the reaction cyclo[CCCH2CH2CCCH2CH]* → cyclo[CCCH2CH2CCCHCH]* + H* on Ir(100) by RPBE//rev-vdW-DF2 (remark: not checked against measurements) => reaction energy with each species adsorbed separately -0.09 eV
HCOOH* → COOH* + H* on Rh(111) already carrying 3.0 × 10¹⁴ PF3/cm², cell cross-section 1.01 nm^2 by optB88-vdW//rev-vdW-DF2 (remark: not checked against measurements) => reaction energy with each species adsorbed separately -0.48 eV
α-cristobalite SiO2(101) with 4.9 single silanols per nm², etch step (*NH)Si(CH3)3 + HF(g) → *NH2 + SiF(CH3)3(g) (HF breaking the last Si-N back bond), 1.63 nm² cell by HSE06-D3(BJ)//r²SCAN+rVV10 with a CCSD(T) cluster correction (remark: not checked against measurements) => relative energy of the separated products (separated reactants = 0) -0.58 eV, reaction energy from separated reactants to adsorbed products -1.11 eV, E_des of the gaseous product 0.53 eV
the reaction AlH2(Me-amd)* → AlH2* + Me-amd* on Al/Ru-terminated RuAl(110), Me-amd: N,N'-dimethylacetamidinate by rev-vdW-DF2 (remark: this method puts whole depositions too far uphill) => reaction energy with each species adsorbed separately 0.82 eV